When Cs2TaSI5 (I4mm) is calculated with rMS-RPBEl, the calculated bandgap is 1.42 eV.

When ZrTiSi2O8 (C222) is calculated with hybrid DFT (HSE06) (remark: doubtful: it includes the strain energy of another functional's geometry), the formation enthalpy is -2.97 eV/atom.

We ran rSCAN on Zn2Ga (P-3m1) (remark: doubtful: the k-mesh, or the interpolation on it, may be too coarse) and found that its density of states N(E) averaged over approximately E_F ± 0.2 eV is 0.243 states/eV per atom.

When Co2PtPdSi2 (P4mm) (under uniaxial strain of +1.5% in the [110] direction) is calculated with DFT (PBEsol), the density of states N(E) averaged over approximately E_F ± 0.2 eV is 0.771 states/eV per atom, the strain energy per atom is 2.122 meV atom⁻¹ and the uniaxial normal stress (compression negative) is 3.465 GPa.

When BaBiO2I (I4mm) ([100]–[001] shear strain: +2.25%) is calculated with hybrid DFT (HSE06), the calculated bandgap is 2.92 eV.

When V3Si2 (P4/mbm) is calculated with DFT (PBEsol), the lowest zone-center optical phonon frequency (negative if imaginary) is 91.71 cm⁻¹, the phonon-induced electrical resistivity parallel to the basal plane at room temperature is 57.95 micro-ohm cm, the phonon resistivity ρ_ph parallel to c at room temperature is 117.8 micro-ohm cm, the electron-phonon coupling constant λ is 0.755 and the mean free path l_e of conduction electrons at room temperature is 1.758 nm.

We ran DFT (r2SCAN) on AgAuSn (I4mm) (remark: doubtful: the k-mesh, or the interpolation on it, may be too coarse) and found that its density of states N(E) averaged over approximately E_F ± 0.2 eV is 0.311 states/eV per atom and its average Fermi velocity is 9.971 10⁵ m/s.

We ran hybrid DFT (HSE06) on Sc2Ge (P63/mmc) and found that its formation enthalpy is -0.63 eV/atom.

When BaHfP2 (R-3m) is calculated with hybrid DFT (HSE06), the formation enthalpy is -1.28 eV/atom.

When TaIrAuNi (I-4m2) is calculated with DFT (PBEsol), the second-order elastic constant C13 is 209.0 GPa, the second-order elastic constant C33 is 402.2 GPa, the second-order elastic constant C44 is 132.1 GPa, the Voigt-Reuss-Hill Poisson ratio ν_VRH is 0.317, the speed of sound (longitudinal, polycrystalline) is 4.824 km/s and the aggregate shear-wave velocity V_S is 2.498 km/s.

We ran PET-OMat-S (machine-learned potential) on SrZrRh2 (P4/mmm) and found that its formation enthalpy is -0.56 eV/atom.

When LiO8 (Cm) ([010]–[100] shear strain: +3%) is calculated with DFT (PBEsol) (remark: without LO-TO splitting), the highest phonon wavenumber at q = 0 (without LO–TO splitting) is 1508 cm⁻¹.

We ran DFT (PBEsol) on RbK2Cl3 (P-3m1) and found that its lowest zone-center optical phonon frequency (negative if imaginary) is 62.74 cm⁻¹.

We ran PET-OMAD-S (machine-learned potential) on Mg2Rh (C2/c) and found that its G_Hill is 27.35 GPa, its polycrystalline Young's modulus (Hill) is 74.17 GPa, its Voigt-Reuss-Hill Poisson ratio ν_VRH is 0.356, its speed of sound (longitudinal, polycrystalline) is 4.865 km/s, its aggregate shear-wave velocity V_S is 2.300 km/s and its elastic Debye temperature θ_D is 304.4 K.

When Ti2CN (I41/amd) is calculated with DFT (r2SCAN), the a-axis lattice constant is 4.272 Å, the c lattice constant is 8.579 Å, the ρ_calc is 5.164 g cm⁻³ and the average nearest-neighbor distance is 2.126 Å.

When BaSrScNbO6 (Cm) (under biaxial strain of +1% in the (001) plane, other dimensions fixed) is calculated with hybrid DFT (HSE06), the calculated bandgap is 4.31 eV.

We ran DFT (PBEsol) on La2ScZn (P4mm) and found that its elastic Debye temperature θ_D is 230.5 K.

When Y3BiS4Se2 (Pm) is calculated with DFT (LDA) (remark: doubtful: it includes the strain energy of another functional's geometry), the formation enthalpy is -1.63 eV/atom.

We ran r²SCAN+SOC on Pd6Pt2Ag (Immm) (remark: doubtful: it includes the strain energy of another functional's geometry) and found that its enthalpy of mixing ΔH_mix from the I4/mmm end members Pt8Ag and Pd8Ag is -24.00 meV atom⁻¹.

When RbNaMg2P2 (P4mm) is calculated with BEEF-vdW, the second-order elastic constant C33 is 32.75 GPa, the second-order elastic constant C44 is 7.50 GPa, the Voigt-Reuss-Hill Poisson ratio ν_VRH is 0.266, the speed of sound (longitudinal, polycrystalline) is 4.442 km/s, the aggregate shear-wave velocity V_S is 2.508 km/s and the elastic Debye temperature θ_D is 281.2 K.

When KCdSbBrF5 (P1) is calculated with hybrid DFT (HSE06), the calculated minimum vertical band gap is 5.096 eV.

We ran Stillinger-Weber (force field) on ordered Cd0.25Hg0.25Zn0.5S (P-42m) ([110]–[001] shear strain: +3.6%) and found that its lowest zone-center optical phonon frequency (negative if imaginary) is 98.78 cm⁻¹.

We ran DFT (PBEsol) on BaHBrCl (Pm) ((001) in-plane biaxial strain of -0.5%) (remark: doubtful: the cell may not be fully relaxed) and found that its calculated bandgap is 4.83 eV.

When Li2Ca4PNSe2 (I4/mmm) is calculated with AM05 (remark: doubtful), the ε_∞ (isotropic average) is 7.027 and the direction-averaged n(0) is 2.651.